{"compound": "bare Ru(0001) slab", "system": "reaction Ru(EtCp)(dmpd) → C14H19Ru* + H* (by C-H scission; Ru(EtCp)(dmpd) = (2,4-dimethylpentadienyl)(ethylcyclopentadienyl)ruthenium) at a full inhibitor layer of butanal (bound by butanal → C4H7O* + ½ H2; 3.8 per nm²), less one molecule per cell,, cell footprint 1.57 nm², gas pressure set to 10 Pa", "method": "transition-state theory on r²SCAN+rVV10", "remark": "not checked against measurements; with estimated vibrations", "Arrhenius activation energy of the surface reaction starting from the adsorbed state at 250 °C [eV]": 0.33, "log10(A / s⁻¹) for the reaction from the adsorbed state at 250 °C": 14.0, "common logarithm of the forward reaction rate coefficient (per second, from the adsorbed state) at 250 °C": 10.8, "log10 of the back-reaction rate constant in s⁻¹ at 250 °C": 5.6, "log10 of the reaction probability at 250 °C": -2.0}
{"compound": "asymmetric 54.0° grain boundary (-2 -11 8)/(-4 -1 2) (Σ63) in fcc Ir", "method": "PBEsol + Landauer transport", "remark": "the same calculation in r2SCAN missed its lab check; a lower structure may exist", "Sharvin-corrected specific resistance [fΩ m²]": 0.613, "R̄ (incident from (-2 -11 8) grain) [%]": 55.5, "R̄ (incident from (-4 -1 2) grain) [%]": 55.7, "area-normalized Landauer conductance [×10¹⁵ S/m²]": 0.9067}
{"compound": "splitting of adsorbed C2H2 into adsorbed CHC and one hydrogen adatom on the silicon-terminated (210) face of TiSi (axis lengths b < c < a)", "method": "optB88-vdW//rev-vdW-DF2", "remark": "the same calculation in rev-vdW-DF2 missed its lab check", "forward activation barrier from the adsorbed reactant [eV]": 1.38, "energy of the activated complex relative to the reactant in the gas phase [eV]": -1.08}
{"compound": "the gas-phase reaction CH3NCNCH3 → CH3NCN + CH3", "method": "a collision-limit estimate on ωB97M-V//PBE0-D3(BJ) with Lindemann falloff", "remark": "not checked against measurements", "common logarithm of an upper bound to k in s⁻¹ at 300 °C, N2 bath gas at 100 Pa": -8.3}
{"compound": "Pd adatom on Ni(111)", "method": "RPBE", "nearest-neighbor Ni distance at the lowest-energy site [angstrom]": 2.49, "height h at the preferred adsorption site, above the top atom of the clean surface [angstrom]": 2.00, "atoms-in-molecules (AIM) charge at the lowest-energy site [e]": -0.14, "absolute value of the Hirshfeld-projected spin moment on the adatom, most stable site [Bohr magnetons]": 0.21, "energy in the hcp hollow less that in the fcc hollow [eV]": 0.025}
{"compound": "oxygen-deficient Y-doped rutile TiO2 (2 Ti-site Y and 1 O vacancy in 16 f.u.)", "system": "minimum-energy configuration among those examined, symmetry P1, at zero applied stress", "method": "r²SCAN+rVV10", "remark": "not checked against measurements; the rutile cell is partly reconstructed; the rutile cell can't hold a distortion that may lower it", "calculated VBM–CBM gap [eV]": 2.51}
{"compound": "an isolated pair of neutral Ne and Cu atoms", "system": "lowest electronic state found", "method": "scalar-relativistic r²SCAN", "energy of the highest occupied orbital at an internuclear distance of 0.45 Å [eV]": -3.82, "energy of the highest occupied orbital at an internuclear distance of 0.5 Å [eV]": -3.48, "energy of the highest occupied orbital at an internuclear distance of 0.6 Å [eV]": -3.02, "energy of the highest occupied orbital at an internuclear distance of 0.7 Å [eV]": -2.68, "energy of the highest occupied orbital at an internuclear distance of 0.8 Å [eV]": -2.11, "energy of the highest occupied orbital at an internuclear distance of 0.9 Å [eV]": -2.27}
{"compound": "gas-phase dissociative electron attachment e⁻ + TaCl4(NMe2) → TaCl4 + NMe2⁻", "method": "r²SCAN-D4//ωB97X-D3(BJ)", "remark": "not checked against measurements", "thermochemical onset at 0 K [eV]": 2.74}
{"compound": "transition state for conversion of SiH2Cl2 and HCOOH into SiHCl2OCHO and H2 by homogeneous vapor-phase protonolysis", "system": "reaction path with 2S+1 = 1", "method": "ωB97X-D3(BJ)", "d(Si–H) of the breaking bond [angstrom]": 1.64, "Mayer bond order of the scissile silicon–hydrogen bond": 0.55, "d(H–O) of the breaking bond [angstrom]": 1.19, "Mayer bond order of the scissile hydrogen–oxygen bond": 0.49, "bond-forming Si···O distance [angstrom]": 1.81, "Mayer bond index for the forming Si-O bond": 0.80}
{"compound": "V_O + S near the interface of a-HfO2 on a-InGa3Zn2O8", "system": "at a depth of 0.2 Å in amorphous HfO2 from interface 1", "method": "HSE06", "remark": "one site in one model", "net spin moment, q = +4 [Bohr magnetons]": 0.00, "minimum bond length at the S atom (S–O bond), charge state +4 [angstrom]": 1.601, "IAO-based partial atomic charge on S at total charge +4 [e]": 0.71}
{"compound": "gas-phase reaction SiCl3(CH2CH2CH3) + Si(OH)(OSiH3)3 → Si(OSiH3)3(OSiCl2(CH2CH2CH3)) + HCl", "system": "second reactant: a molecular model of a lone silanol; surface modeled: silica", "method": "transition-state theory with Eckart tunneling on ωB97M-V//ωB97X-D3(BJ)", "remark": "not checked against measurements; part of the path wasn't followed, so the barrier may be higher", "log10(k∞/k_coll) at 100 °C": -15.7, "log10(k∞/k_coll) at 200 °C": -14.2, "log10(k∞/k_coll) at 300 °C": -13.2, "log10(k∞/k_coll) at 400 °C": -12.4}
{"compound": "Cl2/NiAl(110) adsorption system with a bare substrate", "system": "coverage 1.08 per nm², reacted: split into 2 × Cl (on Al and Ni), 1 Cl-Cl bond opened", "method": "vdW-DF2", "shortest Cl-Al bond length between adsorbate and surface [angstrom]": 2.20}
{"compound": "tetragonal Si2 W1", "space_group": "I4/mmm, No. 139", "system": "vacancy-mediated titanium diffusion, W sublattice, paired with V_W, rich limits at the elemental references or the onset of spontaneous vacancy formation, other compounds not considered", "method": "PBEsol on r²SCAN geometries", "remark": "the same calculation in r2SCAN missed its lab check; may not be converged with the cell's size; an upper bound; diffusion in real samples may be far faster", "diffusion activation energy at the equilibrium vacancy concentration under W-rich conditions [eV]": 9.85, "diffusion activation energy at the equilibrium vacancy concentration under Si-rich conditions [eV]": 8.52}
{"compound": "the gas-phase protolysis Rh(CH2CHCH2)3 + HCl → Rh(CH2CHCH2)2Cl + CH3CHCH2", "method": "ωB97M-V//ωB97X-D3(BJ)", "remark": "this method missed its lab check on transition metals' reaction enthalpies", "enthalpy change of the reaction at 298 K [kJ mol⁻¹]": -41.4, "Gibbs free energy change for the reaction at 100 °C and 1 bar [kJ mol⁻¹]": -62.5, "Gibbs free energy change for the reaction at 200 °C and 1 bar [kJ mol⁻¹]": -67.4, "Gibbs free energy change for the reaction at 300 °C and 1 bar [kJ mol⁻¹]": -72.0, "Gibbs free energy change for the reaction at 400 °C and 1 bar [kJ mol⁻¹]": -76.4}
{"compound": "amorphous oxide with a metal composition of In:Ga:Zn = 5:1:3", "system": "O atom (bonded to 3 In and 1 Zn; 3.28 Å from the defect) at interstitial H (charge +1; as a hydroxyl; nearest metals In at 2.3 Å, In at 2.5 Å, In at 2.6 Å, Ga at 2.6 Å and In at 3.2 Å)", "method": "r2SCAN", "remark": "not checked against measurements; a learned potential made the glass; without the cell's charged background, about 0.2 eV higher per unit of positive charge; with the core hole its sign may differ", "initial-state contribution to the O 1s binding energy shift from the average over O atoms in the defect-free film [eV]": 0.21, "O 1s binding energy shift in the initial-state approximation, relative to the same atom without the defect [eV]": 0.12}
{"compound": "Mg_Sn defect in a free-standing 1T-SnSe2 monolayer", "method": "dielectric-dependent range-separated hybrid r²SCAN", "remark": "one charge is never the lowest in HSE06 (negative U); such values missed their lab check", "(1+/2+) defect level above the top of the valence band [eV]": 0.56, "(1+/2+) defect level below the bottom of the conduction band [eV]": 1.81, "position of the +2/+1 defect transition level relative to E_vac [eV]": -6.49, "(0/1+) defect level above the top of the valence band [eV]": 0.55, "(0/1+) defect level below the bottom of the conduction band [eV]": 1.81, "position of the +1/0 defect transition level relative to E_vac [eV]": -6.49}
{"compound": "otherwise H-passivated (110) surface of Si", "system": "band of the bend of SiH bonded to three Si (mixed with the bend of SiH bonded to Ge and two Si; 4 modes per cell) at the reacting site after the step Cl* + H* → HCl(g) (at two bonded surface atoms (Si-Cl and Ge-H)), slab model with a cell area of 1.3 nm²", "method": "rev-vdW-DF2", "remark": "the product may have lower forms", "harmonic freq. (intensity-weighted avg.) [cm^-1]": 602}
{"compound": "InGaZnO4 in the amorphous state", "system": "Ga atom (bonded to 4 O; 3.03 Å from the defect) at interstitial H (charge -1; as H on metal; nearest metals In at 1.8 Å, In at 2.0 Å, Ga at 3.0 Å, Ga at 3.0 Å and In at 3.1 Å)", "method": "HSE06 on r²SCAN geometries", "remark": "such values missed their lab check; a learned potential made the glass; usually not the lowest form at this charge; includes a lasting rearrangement of the glass", "gallium-71 quadrupolar coupling C_Q [MHz]": 16.8}
{"compound": "2H-WS2", "system": "tin substitutional on tungsten (Sn_W)", "method": "DD-RSH-CAM", "(2-/1-) defect level above the top of the valence band [eV]": 1.08, "(2-/1-) defect level below the bottom of the conduction band [eV]": 0.54}
{"compound": "a Ga vacancy near the interface of Al2O3 on GaN(0001)", "system": "3.4 Å into the GaN from interface 1, the Ga face, (0001), of GaN against Al2O3, at a site bonded to 4 N", "method": "HISS", "remark": "one site in one model; not converged with the cell's size; the same calculation in HSE06 missed its lab check", "effective correlation energy U_eff at charge state -2 [eV]": -0.22}
{"compound": "amorphous Ga2O3", "system": "Ga atom (neighbours O at 1.89, 1.96, 2.04 and 2.07 Å; H at 1.52 Å; nearest metal Ga at 2.86 Å; 1.52 Å from the defect) at interstitial H (charge -1; as H on metal; nearest metals Ga at 1.5 Å, Ga at 2.9 Å, Ga at 2.9 Å, Ga at 3.0 Å and Ga at 3.3 Å)", "method": "LAK on r²SCAN geometries", "remark": "such values missed their lab check; a learned potential made the glass; usually not the lowest form at this charge", "gallium-71 quadrupolar coupling C_Q [MHz]": -46.0, "EFG asymmetry parameter η": 0.42}
{"compound": "bare Pt(111) slab", "system": "reaction Hf(OtBu)4 → C16H35HfO4* + H* (by C-H scission; Hf(OtBu)4 = tetrakis(tert-butoxo)hafnium), cell footprint 1.67 nm², gas pressure set to 10 Pa", "method": "transition-state theory on rev-vdW-DF2//r²SCAN+rVV10", "remark": "this method missed its lab check on sticking probabilities; its electronic state is in doubt", "Arrhenius activation energy of the surface reaction starting from the adsorbed state at 250 °C [eV]": 0.62, "common logarithm of the forward reaction rate coefficient (per second, from the adsorbed state) at 250 °C": 6.9, "log10 of the back-reaction rate constant in s⁻¹ at 250 °C": 6.0, "log10 of the reaction probability at 250 °C": 0.0}
{"compound": "N_O in amorphous In-Ga-Zn-O (In:Ga:Zn = 1:1:4)", "system": "O site originally coordinated by three Zn at 1.91, 1.95 and 1.96 Å and one In at 2.18 Å", "method": "r2SCAN", "remark": "a learned potential made the glass; not checked against measurements, and a related check on crystals missed; one site in one model; in a larger cell the conduction band may take its electrons", "(1-/1+) defect level above the top of the valence band [eV]": 0.64}
{"compound": "tetragonal (P42/nmc) HfO2 with Ba on 9.38% of the cation sites and compensating vacancies on 4.69% of the O sites", "system": "stress-free, one quasi-random Hf29Ba3O61 cell", "method": "PBEsol", "remark": "the same calculation in r2SCAN+rVV10 missed its lab check; the tetragonal cell is distorted, and is tetragonal only on average", "mean static k value at fixed strain": 31.8, "smallest principal static relative permittivity, strain-clamped": 25.2, "intermediate principal component of the static permittivity tensor (clamped)": 30.5, "largest principal low-frequency dielectric constant, clamped (fixed strain)": 39.5}
{"compound": "amorphous In-Ga oxide (In:Ga = 1:1)", "system": "O atom (neighbours Ga at 2.01 Å (which has 5 O), In at 2.19 Å (5 O), In at 2.21 Å (6 O), Ga at 2.31 Å (4 O); 2.3 Å from the defect) at an O vacancy holding one H (charge +1; as H on metal; the missing O was bonded to 3 In and 1 Ga; nearest metals Ga at 1.8 Å, In at 2.3 Å, In at 2.4 Å, Ga at 3.2 Å and In at 3.3 Å)", "method": "LAK on r²SCAN geometries", "remark": "such values missed their lab check; a learned potential made the glass", "¹⁷O C_Q [MHz]": 3.11, "EFG asymmetry parameter η": 0.78}
{"compound": "Ruddlesden-Popper Sr2TiO4", "system": "(001) film at -3% biaxial strain, space group Cmce", "method": "HSE06 on r²SCAN+rVV10 geometries", "remark": "not checked against measurements", "calculated VBM–CBM gap [eV]": 3.84}
{"compound": "Hf0.5Zr0.5O2 in the tetragonal P42/nmc phase", "system": "no applied stress, one SQS realization with cell contents Hf16Zr16O64", "method": "r²SCAN+rVV10", "remark": "not checked against measurements", "ε∞ (mean)": 4.94}
{"compound": "the reaction HF* → F* + H* on Si-terminated NbSi2(10-12)", "method": "harmonic transition-state theory on RPBE//rev-vdW-DF2", "log10 of the forward rate coefficient in s⁻¹ at 200 °C": 9.2, "log10 of the forward rate coefficient in s⁻¹ at 300 °C": 9.6, "log10 of the forward rate coefficient in s⁻¹ at 400 °C": 9.8, "log10(k_rev/s⁻¹) at 300 °C, per site at unit coverages": 0.3, "log₁₀ of the surface reaction probability per collision from the gas phase at 300 °C": -4.0}
{"compound": "adsorbed CH3CNHCH2 on Ni/Si-terminated NiSi(111)", "method": "rev-vdW-DF2", "remark": "this method missed its lab check", "reaction energy to form it from the gases CH4, NH3 and H2 [eV]": 2.29}
{"compound": "SiCl2I2_ads → SiCl2I_ads + I_ads on silicon-terminated TaSi2(10-12)", "method": "rev-vdW-DF2", "remark": "this method missed its lab check", "forward activation barrier from the adsorbed reactant [eV]": 0.12, "energy of the activated complex relative to the reactant in the gas phase [eV]": -0.47}
{"compound": "isolated neutral Cl–Rh diatomic system", "system": "lowest-energy state found, μ > 0 for Rh(δ+) polarity", "method": "scalar-relativistic r²SCAN", "dipole moment at a separation of 2 Å [D]": 3.41}
{"compound": "Re substituting for Mo at the Σ3 (111)[1-10] symmetric tilt grain boundary in bcc Mo", "system": "one Re atom per 0.17 nm² of GB area, tension normal to the GB at 0 K, lateral lattice parameters fixed, 30-site bicrystal, minimum width 4.5 Å, GB spacing 14 Å", "method": "PBEsol", "remark": "not checked against measurements; usually a few % past an instability", "ideal tensile strength (ITS, max. normal stress) [GPa]": 37.7}